Simulation summary

According to DFT (r2SCAN), V_{Ge}⁰ in Ti3Ge (space group Pm-3n) (32-atom host supercell) has a density of states within about 0.4 eV of the Fermi energy of 1.341 states/eV per atom.

At the DFT-PBEsol level, the (010) face of SnPt2SrAs (space group P21/m) (8.9 Å thick film) shows a workfunction of 4.0 eV.

At the DFT-PBEsol level, the (010) surface of InGa4PAs4 (space group Imm2) (4.0 Å film) shows a specific surface energy of 0.6 J/m².

At the DFT-PBEsol level, disodium diselenide (space group P63/mmc) (remark: doubtful) shows a hole effective mass mh* harmonically averaged over directions of 0.441 m_0.

At the SOGGA level, Ge substituting for C in HfZrCS (space group P-6m2) (1 in 8) shows a density of states within about 0.4 eV of the Fermi energy of 0.236 states/eV per atom.

According to DFT-PBEsol, a (010) film of OsMgO4 (thickness ≈ 13 Å, indexed as {110} in the underlying tetragonal cell, Se substituted for the outermost O) has a density of states within about 0.2 eV of the Fermi energy of 0.492 states/eV per atom and a spin polarization near EF of 28.31 %.

At the DFT (r2SCAN) level, Fe_{Sn} in Sn2Si3C2Ge3 (space group C2) (sublattice concentration 1/6) shows a substitutional energy of 0.6 eV.

At the MACE-MPA-0 (machine-learned potential) level, a neutral Ge vacancy (site 3 of 5) in SnGe11 (space group P31m) (36-atom cell, Ge-rich) shows a formation energy E_f of 1.8 eV.